InP [F-43m], ordered alloy with B on 1 of 8 In sites, neutral In7BP8 cell of symmetry F-43m, in tension along [111], other stresses relaxed | DFT (r2SCAN) (remark: the structure may change to another form before the highest stress) | ε_trans (⊥ load, ⊥ [1-10]) at ε_axial = +20.3% -2.2 % | ε_trans (⊥ load, ⊥ [1-10]) at ε_axial = +21.4% -2.2 % | ε_trans (⊥ load, ⊥ [1-10]) at ε_axial = +22.8% -2.2 % | ε_trans (⊥ load, ⊥ [1-10]) at ε_axial = +25.3% -2.1 %